Calculated properties

Task: estimate the r²SCAN result for Cr<sub>4</sub>C<sub>5</sub> (#87).
Answer: atomic volume 8.7 Å³/atom

Q: What does GGA-PBEsol give for LiHF<sub>2</sub> (#166)?
A: The frequency of the lowest Γ-point optical mode (negative values denote imaginary frequencies) is 156.1 cm^-1, the average electronic part of the relative permittivity is 1.938, the mean long-wavelength refractive index is 1.392 and the optical anisotropy Δn (n<sub>e</sub> − n<sub>o</sub>) is 0.099.
As measured, it has a refractive index of 1.408 (at 589 nm, greatest principal value).

Q: What does GGA-PBEsol give for CaMgS<sub>2</sub> (#123)?
A: The elastic-constant Debye temperature T<sub>D</sub> is 502.8 K.

Q: What does MACE-MPA-0 (machine-learned potential) give for InB4NAs4 (R3m) (-2.4% biaxial strain in the (10-10) plane)?
A: The frequency of the lowest Γ-point optical mode (negative values denote imaginary frequencies) is 41.81 cm^-1.

Task: estimate the HSE result for HfNi<sub>4</sub>Pt (#216).
Answer: DOS near E<sub>F</sub> (about ±0.2 eV) 0.557 states/eV per atom

Q: What does GGA-PBEsol give for PtPbF6 (R-3)?
A: The ΔE<sub>f</sub> is -1.77 eV/atom.

Task: estimate the HSE result for CdHfAs2 (R-3m) (on the lattice of MgHfAs2).
Answer: theoretical E<sub>gap</sub> 0.00 eV

Q: What does r²SCAN give for Cu<sub>2</sub>AlS<sub>3</sub> (#8)?
A: The atomic volume is 18.1 Å³/atom.